DFT results

Calculations on missing O atom with 2 H atoms added, near the boundary of amorphous Al$_{2}$O$_{3}$ on amorphous SiO$_{2}$ (distance from interface 1 into the amorphous Al$_{2}$O$_{3}$: 2.1 Å) with HISS (remark: one site in one model; shallow levels aren't counted; the passivant doesn't stay bonded at the defect) yield a stable charge with the Fermi level at the VBM of amorphous Al2O3 of 4 e and a stable charge with the Fermi level at the CBM of amorphous Al2O3 of 0.00 e.